Within DFT (PBEsol), Sc$_4$Sr$_2$BaO$_9$ in R$\bar{3}$m (remark: doubtful: the cell and its end members may not have kept one structure) is found to have a formation energy referenced to the R$\bar{3}$m phases of Ba$_3$Sc$_4$O$_9$ and Sr$_3$Sc$_4$O$_9$ of -7.171 meV per atom.
Within PET-MAD-S 1.6 (machine-learned potential), Al$_6$P$_5$As in P$\bar{4}$m2 (remark: without LO-TO splitting) is found to have a top zone-centre optical mode of 490 cm^-1.